compound  space group  case  functional  remark  result
monoclinic ZrO2  P21/c  Ru migration by the interstitial mechanism, path: the lowest for long-range travel within one plane, charge +1  r2SCAN  a rival form or path lies close; the supercell may bias an open shell's anisotropy; a doubtful electronic state; not checked against measurements  migration barrier at a hydrostatic volume change of -1.5% 2.904 eV; migration barrier at a hydrostatic volume change of +1.5% 2.903 eV; migration barrier at -2% biaxial strain in the (001) plane 3.018 eV; migration barrier at +2% biaxial strain in the (001) plane 2.787 eV; migration barrier at -1% strain under uniaxial stress along [100] 2.821 eV; migration barrier at +1% strain under uniaxial stress along [100] 3.019 eV
decomposition of surface-bound CCHCHCO to surface-bound CCHCHC and oxygen adatom on Rh(111)  -  -  r2SCAN+rVV10//rev-vdW-DF2  not checked against measurements; the slab's lower magnetic state isn't used  reaction energy (each species adsorbed separately) -0.07 eV